First-principles data

Zr2Pd2Ag2InAl (space group P-4m2), neutral In vacancy, 32-atom cell by optB88-vdW => density of states within about 0.4 eV of the Fermi level 0.513 states/eV per atom
Mg1 Rh1 Si2 (space group Cmcm, no. 63), neutral rhodium-on-silicon antisite, 32-atom cell, from the pure elements by PET-OMat-S (machine-learned potential) => formation energy 0.02 eV
Cd2 Cu4 Ge2 S1 Se1 Te6 (space group Cm, no. 8) by MACE-MPA-0 (machine-learned potential) => formation energy -0.25 eV/atom
Au7 Pd5(100) slab (space group C2/m, no. 12), 6.4 Å film by r²SCAN => surface energy 1.39 J/m2
MgHf2Zr (space group P4mm), Zn substituting for Mg, 1 in 9 by TM (remark: doubtful: it includes the strain energy of another functional's geometry) => substitution energy -0.24 eV
Mg2 Pt5 Sb1 (space group Pbam, no. 55), neutral vacancy on the antimony sublattice, 32-atom cell by r²SCAN => density of states within about 0.4 eV of the Fermi level 0.300 states/eV per atom
Fe6Pt2PdNi (space group P4mm) by HSE => formation energy -0.33 eV/atom
Au1 Ba6 Pd2 Rh1 (space group R3, no. 146), neutral vacancy on the palladium sublattice (next to 6 Ba and 1 Rh), 30-atom cell, from the pure elements by PET-OMAD-S (machine-learned potential) => formation energy 0.62 eV
Ge9 Si1 (space group Cm, no. 8), germanium-site indium (site 4 of 9), 1 in 45 by r2SCAN+D3(BJ) => calculated widest gap near the Fermi level 0.442 eV, calculated gap between filled and empty levels 0.000 eV
Ba1 Cu1 Sc1 Se3(010) slab (space group P2_1/m, no. 11), 6.0 Å film by HSEsol => ionization energy 4.97 eV
Br1 O4 Rb1(100) slab (space group Pnma, no. 62), 4.7 Å film by N12-SX => calculated smallest direct gap 6.235 eV
Sc3 Se2 Te2 (space group C2/m, no. 12) by r2SCAN+SOC (remark: doubtful: it includes the strain energy of another functional's geometry) => formation energy -1.70 eV/atom
Al1 Ga2 Ni4 Y1(10-10) slab (space group R-3m, no. 166), 3.5 Å film by HSE (remark: doubtful) => work function 3.48 eV
Al5 Ba5 In1 (space group P-6m2, no. 187), aluminum-site tin (4-fold site), 1 in 15 by rev-vdW-DF2 => density of states within about 0.4 eV of the Fermi level 0.628 states/eV per atom
Nb2 Ta1 W8(100) slab (space group C2/m, no. 12), 7.8 Å film by HSE => density of states within about 0.2 eV of the Fermi level 0.673 states/eV per atom
La3 Ni1 Pt2 Sn3(10-10) slab (space group P-62m, no. 189), 19.7 Å film by r2SCAN+rVV10 => calculated band gap 0.00 eV
B2 Co1 Ga1 O6 (space group R-3, no. 148), neutral vacancy on the boron sublattice, 40-atom cell, from the pure elements by r²SCAN (remark: doubtful: the run may have ended in a false, metastable or unconverged electronic or spin state) => formation energy 9.88 eV
As1 Mn1 S4, neutral arsenic-on-sulfur antisite (next to 1 As and 2 Mn) in a sheet, 36-atom cell by r²SCAN (remark: doubtful) => work function 5.70 eV
wurtzite ZnSe (space group P63mc), Si substituting for Zn, 1 in 18 by DD-PBE0 => calculated widest gap near the Fermi level 1.508 eV, calculated gap between filled and empty levels 1.508 eV; vs lab value: undoped ZnSe (wurtzite, P63mc): band gap = 2.8 eV (300 K, direct)
C7 Mo2 Nb1 Ta4 (space group Cm, no. 8), neutral vacancy on the carbon sublattice (next to 1 Mo, 2 Nb and 3 Ta), 42-atom cell, from the pure elements by rev-vdW-DF2 (remark: doubtful: it includes the strain energy of another functional's geometry) => formation energy 0.45 eV
Ge1 Hf1 Se1(100) slab (space group P4/nmm, no. 129), 14.7 Å film by MACE-MPA-0 (machine-learned potential) => surface energy 1.16 J/m2
Cd1 Hg1 S1 Te1 (space group R3m, no. 160) by AM05 => calculated gap between filled and empty levels 0.000 eV
Co2 Fe1 In1 N1 (space group P4/mmm, no. 123) by r²SCAN => density of states within about 0.4 eV of the Fermi level 0.457 states/eV per atom, spin polarisation near the Fermi level -56.26 %, largest spin moment on one atom 2.275 μB
ScPd7Ge2, (100) film, about 8 Å thick (on the ordered crystal's own axes) by GGA-PBEsol => lattice constant a 3.989 Å, lattice constant b 19.82 Å, mean distance to the nearest neighbour 2.512 Å, height between the outermost atoms 6.224 Å